DFT results

Q: What does PBEsol give for Al₈Fe₄Ti [I4/mmm, no. 139] (at 5 GPa)?
A: The bulk modulus B is 161 GPa.

Q: What does PBEsol give for BaReF6 [R-3m]?
A: The bulk modulus B is 55 GPa.

Task: estimate the HSE06 result for InGaAl5Sb7 [R3m].
Answer: bulk modulus B 54 GPa

Task: estimate the r2SCAN result for GaCuU [P6̄2m, no. 189] (remark: doubtful).
Answer: bulk modulus B 88 GPa